DFT results

At the rev-vdW-DF2 level, rhombohedral Zr3Se5Te (R3) (biaxially strained by -1.5% in the (0001) plane) shows an electronic density of states near the Fermi level (within about 0.2 eV) of 0.135 states/eV per atom, an energy relative to the unstrained structure of 4.346 meV per atom and a mean in-plane stress σ∥ (positive = tensile) of -1.720 GPa.